DFT results

Q: What does DFT (r2SCAN) give for BaPbBr3Cl (space group Pmn21)?
A: The net magnetic moment is 0.00 μB/atom.

Task: estimate the DFT (r2SCAN) result for CaAg10P2 (space group I4/mmm).
Answer: net magnetic moment 0.00 μB/atom

Task: estimate the DFT (LDA) result for AcTe₃S (space group P4/nmm).
Answer: net magnetic moment 0.00 μB/atom

Task: estimate the DFT (r2SCAN) result for Nd6Ti8O25 (space group P-1) (remark: 4f moments left out).
Answer: net magnetic moment 0.00 μB/atom

Task: estimate the r²SCAN+rVV10 result for ordered K₀.₅Na₀.₅H (space group P6₃/mmc).
Answer: net magnetic moment 0.00 μB/atom

Q: What does r²SCAN+rVV10 give for BaMo₂As₂ (space group Amm2)?
A: The net magnetic moment is 0.00 μB/atom.

Task: estimate the DFT (r2SCAN) result for SrPd3 (space group Pm-3m).
Answer: net magnetic moment 0.00 μB/atom

Q: What does DFT (r2SCAN) give for LaZnPO (space group P3m1)?
A: The net magnetic moment is 0.00 μB/atom.

Q: What does r²SCAN+D4 give for GeI₂ (space group P6₃/mmc)?
A: The net magnetic moment is 0.00 μB/atom.

Task: estimate the DFT (r2SCAN) result for CaGe(BO₃)₂ (space group R-3).
Answer: net magnetic moment 0.00 μB/atom

Q: What does DFT (r2SCAN) give for Li2CdSiO4 (space group Pnma)?
A: The net magnetic moment is 0.00 μB/atom.

Task: estimate the DFT (r2SCAN) result for Ho₂CrO₆ (space group I4₁/acd) (remark: 4f moments left out).
Answer: net magnetic moment 0.00 μB/atom

Q: What does r²SCAN+rVV10 give for SrSbF (space group P4/nmm)?
A: The net magnetic moment is 0.00 μB/atom.

Q: What does r²SCAN+rVV10 give for Rb₂LiScCl₆ (space group Fm-3m)?
A: The net magnetic moment is 0.00 μB/atom.

Task: estimate the B3LYP result for KOCN (space group R3m).
Answer: net magnetic moment 0.00 μB/atom

Q: What does DFT-PBE give for CeRuP (space group I4₁md)?
A: The net magnetic moment is 0.00 μB/atom.

Q: What does r²SCAN+rVV10 give for MoO₃·H₂O (space group P2₁/c)?
A: The net magnetic moment is 0.00 μB/atom.

Q: What does DFT-PBEsol give for LaGe₃ (space group R-3m)?
A: The net magnetic moment is 0.00 μB/atom.

Q: What does r²SCAN+rVV10 give for GePSe (space group C2)?
A: The net magnetic moment is 0.00 μB/atom.

Task: estimate the DFT (r2SCAN) result for Ba₃ZrTi₂O₉ (space group Cm).
Answer: net magnetic moment 0.00 μB/atom

Task: estimate the r²SCAN+rVV10 result for CH₅B₅ (space group P-1).
Answer: net magnetic moment 0.00 μB/atom

Q: What does r²SCAN+rVV10 give for Zr₅Os (space group Cmcm)?
A: The net magnetic moment is 0.00 μB/atom.

Q: What does DFT (r2SCAN) give for TiH₄As₂O₉ (space group Iba2)?
A: The net magnetic moment is 0.00 μB/atom.

Q: What does r²SCAN+rVV10 give for Nb₂Se₃Cl₄ (space group P1)?
A: The net magnetic moment is 0.00 μB/atom.

Q: What does r²SCAN+rVV10 give for RbNaZn₂P₂ (space group Pmma)?
A: The net magnetic moment is 0.00 μB/atom.

Task: estimate the DFT (r2SCAN) result for NpIr2 (space group Fd-3m).
Answer: net magnetic moment 1.19 μB/atom

Q: What does r²SCAN+rVV10 give for PbAlI5 (space group P4/n)?
A: The net magnetic moment is 0.00 μB/atom.

Q: What does DFT (r2SCAN) give for ZrTi₂O₃ (space group P-6)?
A: The net magnetic moment is 0.00 μB/atom.

Q: What does DFT (r2SCAN) give for BaAu₂H₂ (space group P-6m2)?
A: The net magnetic moment is 0.00 μB/atom.

Q: What does DFT (r2SCAN) give for Ca2CuZn (space group Amm2)?
A: The net magnetic moment is 0.00 μB/atom.

Task: estimate the r²SCAN+rVV10 result for LiBaLaCl₆ (space group P3).
Answer: net magnetic moment 0.00 μB/atom

Q: What does DFT (r2SCAN) give for ThTi2O6 (space group C2/c)?
A: The net magnetic moment is 0.00 μB/atom.